| Compound | Symmetry | System | Functional | Remark | Result |
|---|---|---|---|---|---|
| alpha-alumina | R-3c | substitutional zirconium on the aluminum site complexed with an interstitial hydrogen atom (Zr_Al–H_i), defect charge +1, electron spin 1/2, point symmetry ~C1 | HSE06 hybrid DFT | this charge is never the stable one | combined contribution of all aluminum atoms to the net spin magnetisation 0.01 electrons; combined contribution of all hydrogen atoms to the net spin magnetisation 0.54 electrons; combined contribution of all oxygen atoms to the net spin magnetisation 0.34 electrons; combined contribution of all zirconium atoms to the net spin magnetisation 0.11 electrons |
| aluminum nitride (AlN) | - | substitutional beryllium on the aluminum site complexed with substitutional calcium on the aluminum site (BeAl–CaAl), defect charge -1, electron spin 1/2, point symmetry ~C1 | r²SCAN on HSE06 geometries | - | combined contribution of all aluminum atoms to the net spin magnetisation 0.01 electrons; combined contribution of all beryllium atoms to the net spin magnetisation -0.01 electrons; combined contribution of all calcium atoms to the net spin magnetisation 0.05 electrons; combined contribution of all nitrogen atoms to the net spin magnetisation 0.95 electrons |